First-principles data

## monoclinic La2IrZn2 [C2/m, no. 12]
r2SCAN results
ρλ product along the least favorable axis: 25.7 ×10⁻¹⁶ Ω m²

## orthorhombic Ti2Co2Sn [Cmmm, no. 65]
r2SCAN results
average partial charge on titanium by Bader partitioning: 1.32 e
average partial charge on cobalt by Bader partitioning: -1.07 e
average partial charge on tin by Bader partitioning: -0.50 e

## tetragonal Sr2Ag4In3Al [P-4m2, no. 115]
r2SCAN results
density of states at the Fermi level: 0.53 per eV per atom

## tetragonal NaFeI4 [I-4, no. 82]
r²SCAN+U+rVV10 results
spacing between the uppermost valence band and the next one of like spin: 0.00 eV

## orthorhombic Y3Sc4 [Immm, no. 71]
r2SCAN results
heat of formation: 0.10 eV/atom

## orthorhombic Rb2HfSe3 [Cmcm, no. 63]
r²SCAN+rVV10 results
heat of formation: -1.57 eV/atom

## monoclinic Y4RuRh [C2/c, no. 15]
r2SCAN results
average partial charge on yttrium by Bader partitioning: 1.29 e
average partial charge on ruthenium by Bader partitioning: -2.38 e
average partial charge on rhodium by Bader partitioning: -2.77 e

## monoclinic LaMnAl11 [C2/m, no. 12]
r2SCAN results
La 5d projected DOS at the Fermi level (states/eV per La atom): 0.62
La 4f projected DOS at the Fermi level (states/eV per La atom): 0.14
Mn 3d projected DOS at the Fermi level (states/eV per Mn atom): 0.83
Al 3p projected DOS at the Fermi level (states/eV per Al atom): 0.22